DFT (PBEsol) gives Mg₃Hf₂N₄ [R3̄m, no. 166] (wavelength: 633, thickness: 10) a smallest eigenvalue of the plasma frequency tensor of 1.64 eV, a ratio of the two largest principal plasma energies (smaller/larger) of 1, a reflectance at 633 nm of 16 %, a localised surface plasmon Q factor (−ε1/ε2) for 633 nm light of 0.00, a L* value of 49 and a colour coordinate a* of 3.
DFT (r2SCAN) gives Cu₁₂Be₃Si₄ [I4̄3d, no. 220] (wavelength: 633, thickness: 10) a smallest eigenvalue of the plasma frequency tensor of 3.85 eV, a ratio of the two largest principal plasma energies (smaller/larger) of 1, a reflectance at 633 nm of 59 %, a localised surface plasmon Q factor (−ε1/ε2) for 633 nm light of 0.15, a L* value of 81 and a colour coordinate a* of 0.00.
DFT (r2SCAN) predicts that Sc₇Se₈ [Fm3̄m, no. 225] has a smallest eigenvalue of the plasma frequency tensor of 4.21 eV, a ratio of the two largest principal plasma energies (smaller/larger) of 1, a total solar absorptance of a smooth, flat surface of 53 %, a visible light transmittance of a film 10 nm thick of 88 %, a localised surface plasmon Q factor (−ε1/ε2) for 633 nm light of 0.00 and a reflectance at 633 nm of 11 %.
DFT (r2SCAN) gives Hf₃TaV₃C₃Cl₈ [P3m1, no. 156] (wavelength: 555, thickness: 200) a smallest eigenvalue of the plasma frequency tensor of 0.00 eV, a ratio of the two largest principal plasma energies (smaller/larger) of 0.99, a reflectance at 555 nm of 17 %, a localised surface plasmon Q factor (−ε1/ε2) for 555 nm light of 0.00, a L* value of 49 and a colour coordinate a* of 3.
DFT (r2SCAN) gives Cs2BaSb [F-43m] a smallest eigenvalue of the plasma frequency tensor of 3.34 eV, a ratio of the two largest principal plasma energies (smaller/larger) of 1, a total solar absorptance of a smooth, flat surface of 64 %, a visible light transmittance of a film 200 nm thick of 9 %, a localised surface plasmon Q factor (−ε1/ε2) for 555 nm light of 0.00 and a reflectance at 555 nm of 30 %.
r²SCAN+rVV10 gives Rb3Cu5Se5 [Imm2] a smallest eigenvalue of the plasma frequency tensor of 0.47 eV, a ratio of the two largest principal plasma energies (smaller/larger) of 0.18, a total solar absorptance of a smooth, flat surface of 76 %, a visible light transmittance of a film 10 nm thick of 84 %, a localised surface plasmon Q factor (−ε1/ε2) for 633 nm light of 0.00 and a reflectance at 633 nm of 14 %.
DFT (r2SCAN) gives CaNd₃Te₄ [I4/mmm, no. 139] a smallest eigenvalue of the plasma frequency tensor of 2.44 eV, a ratio of the two largest principal plasma energies (smaller/larger) of 1, a total solar absorptance of a smooth, flat surface of 50 %, a visible light transmittance of a film 200 nm thick of 9 %, a localised surface plasmon Q factor (−ε1/ε2) for 555 nm light of 0.00 and a reflectance at 555 nm of 9 %.
DFT (r2SCAN) gives tantalum monosulfide [P6̄m2, no. 187] a smallest eigenvalue of the plasma frequency tensor of 6.31 eV, a ratio of the two largest principal plasma energies (smaller/larger) of 0.78, a total solar absorptance of a smooth, flat surface of 39 %, a visible light transmittance of a film 10 nm thick of 53 %, a localised surface plasmon Q factor (−ε1/ε2) for 633 nm light of 0.32 and a reflectance at 633 nm of 43 %.
DFT (r2SCAN) predicts that MgZr₂N₃ [Cmmm, no. 65] has a smallest eigenvalue of the plasma frequency tensor of 4.86 eV, a ratio of the two largest principal plasma energies (smaller/larger) of 0.90, a total solar absorptance of a smooth, flat surface of 49 %, a visible light transmittance of a film 200 nm thick of 9 %, a localised surface plasmon Q factor (−ε1/ε2) for 555 nm light of 0.00 and a reflectance at 555 nm of 11 %.
DFT (r2SCAN) gives Li₄Bi₃ [Immm, no. 71] a smallest eigenvalue of the plasma frequency tensor of 4.31 eV, a ratio of the two largest principal plasma energies (smaller/larger) of 0.57, a total solar absorptance of a smooth, flat surface of 33 %, a visible light transmittance of a film 10 nm thick of 39 %, a localised surface plasmon Q factor (−ε1/ε2) for 633 nm light of 0.47 and a reflectance at 633 nm of 53 %.
DFT (r2SCAN) gives Li19Cu2Zn3Si8 [P-4] a smallest eigenvalue of the plasma frequency tensor of 4.52 eV, a ratio of the two largest principal plasma energies (smaller/larger) of 0.98, a total solar absorptance of a smooth, flat surface of 42 %, a visible light transmittance of a film 10 nm thick of 79 %, a localised surface plasmon Q factor (−ε1/ε2) for 633 nm light of 0.00 and a reflectance at 633 nm of 5 %.
DFT (r2SCAN) predicts that Ga6N5 [P3m1] has a smallest eigenvalue of the plasma frequency tensor of 0.56 eV, a ratio of the two largest principal plasma energies (smaller/larger) of 1, a total solar absorptance of a smooth, flat surface of 59 %, a visible light transmittance of a film 200 nm thick of 25 %, a localised surface plasmon Q factor (−ε1/ε2) for 555 nm light of 0.00 and a reflectance at 555 nm of 14 %.
r²SCAN+rVV10 predicts that LaMnTe₄ [P4/nmm, no. 129] has a smallest eigenvalue of the plasma frequency tensor of 0.03 eV, a ratio of the two largest principal plasma energies (smaller/larger) of 1, a total solar absorptance of a smooth, flat surface of 51 %, a visible light transmittance of a film 10 nm thick of 72 %, a localised surface plasmon Q factor (−ε1/ε2) for 633 nm light of 0.00 and a reflectance at 633 nm of 40 %.
DFT (r2SCAN) gives AlZr₆N₈ [Fm3̄m, no. 225] a smallest eigenvalue of the plasma frequency tensor of 5.46 eV, a ratio of the two largest principal plasma energies (smaller/larger) of 1, a total solar absorptance of a smooth, flat surface of 42 %, a visible light transmittance of a film 10 nm thick of 84 %, a localised surface plasmon Q factor (−ε1/ε2) for 633 nm light of 0.00 and a reflectance at 633 nm of 13 %.
r²SCAN+D4 predicts that 1T-titanium(IV) selenide has a smallest eigenvalue of the plasma frequency tensor of 0.53 eV, a ratio of the two largest principal plasma energies (smaller/larger) of 1, a total solar absorptance of a smooth, flat surface of 58 %, a localised surface plasmon Q factor (−ε1/ε2) for 633 nm light of 0.24, a reflectance at 633 nm of 49 % and a difference in %R between polarizations (λ = 633 nm) of 33 points.
DFT (r2SCAN) gives Sr₂VMoO₆ [P4/mmm, no. 123] a smallest eigenvalue of the plasma frequency tensor of 0.46 eV, a ratio of the two largest principal plasma energies (smaller/larger) of 1, a total solar absorptance of a smooth, flat surface of 52 %, a visible light transmittance of a film 10 nm thick of 81 %, a localised surface plasmon Q factor (−ε1/ε2) for 633 nm light of 0.07 and a reflectance at 633 nm of 50 %.